Simulation summary

rhombohedral SrPd2CuGa4 [R-3m]
functional: r2SCAN
mean atoms-in-molecules (AIM) basin volume for Sr: 20.5 Å3
mean atoms-in-molecules (AIM) basin volume for Pd: 21.0 Å3
mean atoms-in-molecules (AIM) basin volume for Cu: 12.5 Å3
mean atoms-in-molecules (AIM) basin volume for Ga: 17.8 Å3